DFT results

TmPtSb [F-43m] by HSE06 hybrid DFT (remark: doubtful: the cells may be in different spin or electronic states, so their differences needn't come from the stated change) => N(E) within ~0.4 eV of EF 1.460 states/eV per atom, spin polarization near EF -92.48 %, highest spin moment of any atom 1.824 Bohr magnetons
La7Rh3 [P63mc], Y substituting for La (site 2 of 3), 1 in 28 by r2SCAN meta-GGA => lattice parameter a 10.09 Å, unit-cell parameter c 6.603 Å, mean dopant-site bond length (CN = 2) 2.956 Å, volume change per atom -0.473 %
NiHfAs2 [P4/nmm], (100) surface, 3.8 Å film by r²SCAN+rVV10 => work function 5.36 eV
Pd6TaV [P4/mmm, no. 123], niobium dopant on a tantalum site (Nb(Ta)), on 1 of 4 sublattice sites by HSE06 hybrid DFT (remark: doubtful: the cell isn't fully relaxed) => substitution energy E_sub 0.43 eV
BiBr6CsLi2 [R-3, no. 148] by PET-OMat-S+D3(BJ) (machine-learned potential) (remark: without LO-TO splitting) => highest phonon wavenumber at q = 0 (without LO–TO splitting) 254 1/cm
ZrMoWO8 [P3m1] by PET-OMat-S+D3(BJ) (machine-learned potential) (remark: doubtful: the cell and its end members may not have kept one structure) => energy relative to the composition-weighted average of ZrMo2O8 and ZrW2O8 in their P-3m1 forms 0.760 meV/atom
AlSc6Sn [P4/mmm, no. 123], lead dopant on a tin site (Pb(Sn)), on 1 of 4 sublattice sites by GGA-PBEsol => N(E) within ~0.4 eV of EF 1.421 states/eV per atom
Nb2NiS6 [C2/m, no. 12], neutral interstitial sulfur (S(i)), 27 atoms/cell by HSE06 hybrid DFT => N(E) within ~0.4 eV of EF 0.148 states/eV per atom
Ba2H3I [P-3m1, no. 164], strontium dopant on a barium site (Sr(Ba)), dopant: Sr, 12.5% by r²SCAN50 => calculated largest eigenvalue gap in the neighborhood of the Fermi level 5.467 eV, calculated highest occupied to lowest unoccupied eigenvalue gap 5.467 eV
CaCuP2 [Cmcm], (100) surface, 10.2 Å film by TM => work function 3.94 eV
Al4AsGa4P7 [R3m, no. 160], neutral aluminum-on-gallium antisite defect (Al(Ga)) (site 3 of 4), 48 atoms/cell by r2SCAN meta-GGA => mean radial shift ⟨Δr⟩ of the defect's first neighbours (negative if inward) 0.002 Å, maximum change in position of a host atom 0.004 Å
Al2MnWO8 [Cmmm] by PBEsol+DMFT => largest long-lived d-shell local moment in the paramagnetic state 2.949 Bohr magnetons, maximum equal-time d-shell moment 3.151 Bohr magnetons
MgN2Zr, (001) surface slab, t_film ≈ 11 Å, surface ∥ parent {11-20}_hex by DFT-LDA => electron affinity 2.00 eV
Ge3Si2 [I-4m2, no. 119], neutral germanium monovacancy (V(Ge)) (site 4 of 4), 30 atoms/cell by GGA-PBEsol => calculated highest occupied to lowest unoccupied eigenvalue gap 0.000 eV
O5Sc2V [I-4, no. 82], niobium dopant on a vanadium site (Nb(V)) (4-fold site), on 1 of 5 sublattice sites by r²SCAN+rVV10 (remark: doubtful: it includes the strain energy of another functional's geometry) => substitution energy E_sub -0.57 eV
Al2Pt4ScY [P-6m2, no. 187], neutral aluminum monovacancy (V(Al)), 32-atom supercell, referenced to the pure elements by PET-MAD-S 1.6 (machine-learned potential) => defect formation energy 2.96 eV